First-principles data

crystal & case & method & remark & result \\
\hline
adsorbate-free W(110) & surface W atom (bonded to H and 10 W; level with the adsorbate-free surface's top heavy atom; one of 2 alike) beside reacted MeSH (split into CH3S (on W) and H (on W)), coverage 0.88 per nm² & RPBE ΔSCF on r2SCAN+rVV10 geometries & its lab check passed, but had no case like this; other products may be lower & core-level W 4f7/2 binding energy (from the Fermi level, calibrated to one measured line) 31.20 eV; core-level W 4f7/2 binding-energy shift (relative to the substrate's own line) -0.19 eV \\
W(001)/Hf0.5Zr0.5O2 (orthorhombic)/W(001) + 6.0 O/nm² & W atom (bonded to 1 O at 1.85 Å and 7 W at 2.62 to 3.23 Å; 3.1 Å from the defect's centre; in the electrode's outer plane that the polarization points away from) at F on O's site (1.9 Å into the orthorhombic Hf0.5Zr0.5O2 from the electrode's outer plane that the polarization points away from) in a stack & LAK ΔSCF on r2SCAN geometries & atoms' shifts narrowly missed their lab check; one small model of the interface; the stack has a lower, rebuilt form & core-level W 4f7/2 binding energy (from the Fermi level, calibrated to one measured line) 31.27 eV; core-level W 4f binding-energy shift (relative to the mean line inside the electrode without the defect) 0.23 eV \\